First-principles data

compound  case  theory  remark  initial-state O 1s core-level binding energy shift relative to the O average in the defect-free film [eV]  O 1s binding energy shift in the initial-state approximation, relative to the same atom without the defect [eV]
Ga2O3 in the amorphous phase  O atom (bonded to 3 Ga; 2.24 Å from the defect) at an O vacancy (charge +2; the missing O was bonded to 4 Ga; nearest metals Ga at 2.1 Å, Ga at 2.2 Å, Ga at 2.3 Å, Ga at 2.4 Å and Ga at 3.3 Å)  r2SCAN  not checked against measurements; a learned potential made the glass; without the cell's charged background, about 0.2 eV higher per unit of positive charge; with the core hole its sign may differ  0.77  0.47